Compound	Method	d(Ge–I) of the new bond in the first product [Å]	Mayer bond order of the new Ge-I bond in the first product	Charge on Ge in the first product from Hirshfeld population analysis [e]	Interatomic distance for the second product's new H-H bond [Å]	MBO of the newly formed H–H bond in the second product
GeHI3 + HI → GeI4 + H2 (gas-phase protonolysis)	ωB97X-D3(BJ)	2.47	1.08	0.21	0.76	1.00